Simulation summary

[MS1] rock-salt burnt lime, bromine incorporated on the oxygen sublattice, 1 in 16 (remark: doubtful: the moment doesn't fit the electron count, so bands are partly filled on this k-mesh): net spin magnetization integrated over the cell = 0.778 Bohr magnetons, maximum site-projected spin moment = 0.027 Bohr magnetons
[LMBJ] monoclinic YSc2GaN4 (space group Pm), magnesium incorporated on the scandium sublattice (site 2 of 2), 1 in 8: net spin magnetization integrated over the cell = 0.926 Bohr magnetons, maximum site-projected spin moment = 0.219 Bohr magnetons
[rev-vdW-DF2] cubic Hg3Te2Cl2 (space group I213), arsenic incorporated on the tellurium sublattice, 1 in 8: net spin magnetization integrated over the cell = 0.998 Bohr magnetons, maximum site-projected spin moment = 0.222 Bohr magnetons
[GGA-PBEsol] theta-aluminum(III) oxide, molybdenum incorporated on the aluminum sublattice (6-fold site), 1 in 12: net spin magnetization integrated over the cell = 3 Bohr magnetons
[GGA-PBEsol] AgCu2BiF8 (space group I422), neutral F vacancy, 24-atom cell: net spin magnetization integrated over the cell = 3 Bohr magnetons, maximum site-projected spin moment = 0.631 Bohr magnetons
[GGA-PBEsol] cubic Ni3CuO (space group Pm-3m), neutral nickel-on-copper antisite, 40-atom cell (remark: doubtful): net spin magnetization integrated over the cell = 2.245 Bohr magnetons
[PBEsol+SOC] orthorhombic GeCu2O4 (space group Fddd), tungsten incorporated on the germanium sublattice, 1 in 4 (remark: doubtful: the moment doesn't fit the electron count, so bands are partly filled on this k-mesh): net spin magnetization integrated over the cell = 1.399 Bohr magnetons, maximum site-projected spin moment = 0.449 Bohr magnetons, magnitude of the largest atomic orbital magnetic moment = 0.033 Bohr magnetons
[r²SCAN] rhombohedral KLi6BiO6 (space group R-3m), neutral lithium monovacancy, 28-atom cell: net spin magnetization integrated over the cell = 1 Bohr magnetons, maximum site-projected spin moment = 0.148 Bohr magnetons
[r2SCAN+rVV10] Mg4IrPtSn2 (space group P-6m2), Mn substituting for Ir, 1 in 4 (remark: doubtful): net spin magnetization integrated over the cell = 2.794 Bohr magnetons
[HSE] monoclinic ordered Bi2S1.5Te1.5 (space group Cm), neutral tellurium-on-bismuth antisite (site 3 of 4), 30-atom cell (remark: doubtful): net spin magnetization integrated over the cell = 0.500 Bohr magnetons, maximum site-projected spin moment = 0.140 Bohr magnetons
[GGA-PBEsol] orthorhombic calcium zirconium trioxide (space group Pnma), tantalum incorporated on the calcium sublattice, 1 in 8: net spin magnetization integrated over the cell = 1 Bohr magnetons, maximum site-projected spin moment = 0.298 Bohr magnetons
[MGGAC] Mg3Cd3S4Te2 (space group P3m1), neutral Cd vacancy (next to 1 S and 3 Te), 48-atom cell (remark: doubtful): net spin magnetization integrated over the cell = 0.238 Bohr magnetons, maximum site-projected spin moment = 0.033 Bohr magnetons
[GGA-PBEsol] HP2-SiS2 (space group P21/c), Na substituting for Si (site 3 of 3), 1 in 12: net spin magnetization integrated over the cell = 1 Bohr magnetons, maximum site-projected spin moment = 0.253 Bohr magnetons
[LDA] Co4NiSi10 (space group I4/mmm), Mn substituting for Co (site 1 of 2), 12.5% Mn (remark: doubtful): net spin magnetization integrated over the cell = 0.214 Bohr magnetons, maximum site-projected spin moment = 0.153 Bohr magnetons
[GGA-PBEsol] trigonal CsK2Br3 (space group P-3m1), neutral bromine monovacancy (next to 3 Cs and 3 K), 24-atom cell (remark: doubtful: the moment doesn't fit the electron count, so bands are partly filled on this k-mesh): net spin magnetization integrated over the cell = 0.889 Bohr magnetons, maximum site-projected spin moment = 0.024 Bohr magnetons
[optB88-vdW] L12 Pd3Sn (space group Pm-3m), chromium incorporated on the tin sublattice, 1 in 8 (remark: doubtful: the moment doesn't fit the electron count, so bands are partly filled on this k-mesh): net spin magnetization integrated over the cell = 3.474 Bohr magnetons, maximum site-projected spin moment = 3.143 Bohr magnetons
[LDA] ZrSnS4 (space group Pmn21), Mo substituting for Sn, 1 in 4 (remark: doubtful): net spin magnetization integrated over the cell = 0.222 Bohr magnetons, maximum site-projected spin moment = 0.125 Bohr magnetons
[GGA-PBEsol] normal spinel magnesium aluminium oxide, germanium incorporated on the aluminum sublattice, 1 in 16: net spin magnetization integrated over the cell = 0.934 Bohr magnetons, maximum site-projected spin moment = 0.253 Bohr magnetons
[LDA] tetragonal ordered Ge0.125Si0.875 (space group P-4m2), cobalt incorporated on the silicon sublattice (site 3 of 4), 1 in 28 (remark: doubtful: the moment doesn't fit the electron count, so bands are partly filled on this k-mesh): net spin magnetization integrated over the cell = 0.781 Bohr magnetons, maximum site-projected spin moment = 0.404 Bohr magnetons
[r²SCAN] orthorhombic Sc2CrSbO8 (space group Cmmm), neutral antimony-on-scandium antisite, 24-atom cell: net spin magnetization integrated over the cell = 4 Bohr magnetons, maximum site-projected spin moment = 1.832 Bohr magnetons
[vdW-DF2] kotoite-type Mn3B2O6, arsenic incorporated on the oxygen sublattice (site 2 of 2), 1 in 24 (remark: not the ground state): net spin magnetization integrated over the cell = 59 Bohr magnetons, maximum site-projected spin moment = 4.515 Bohr magnetons
[r²SCAN] tetragonal Zr3GeO8 (space group I-42m), rhenium incorporated on the germanium sublattice, 1 in 4: net spin magnetization integrated over the cell = 1 Bohr magnetons
[HSE] cubic Cs2NaVCl6 (space group Fm-3m), tellurium incorporated on the chlorine sublattice, 16.7% Te: net spin magnetization integrated over the cell = 1 Bohr magnetons, maximum site-projected spin moment = 1.934 Bohr magnetons
[r²SCAN] K2CuNbS4 (space group Fddd), Zn substituting for Cu, 1 in 4: net spin magnetization integrated over the cell = 1 Bohr magnetons, maximum site-projected spin moment = 0.246 Bohr magnetons